First-principles data

[DFT (PBEsol)] HfRh6Sb (space group P4/mmm, tetragonal), neutral missing Sb atom, supercell size: 32 atoms: density of states within about 0.4 eV of the Fermi level = 0.868 states/eV per atom
[DFT (PBEsol)] ZrTa2Ir9 (space group P4/mmm): density of states within about 0.4 eV of the Fermi level = 0.485 states/eV per atom
[hybrid DFT (HSE06)] WMo3P6As2 (space group Cm, monoclinic), Si incorporated on the P sublattice (site 2 of 6), 1 of 18 replaced: density of states within about 0.4 eV of the Fermi level = 0.154 states/eV per atom
[DFT (r2SCAN)] TiCu2Al (space group P4mm), neutral Al vacancy (site 1 of 3), 48-atom cell: density of states within about 0.4 eV of the Fermi level = 0.449 states/eV per atom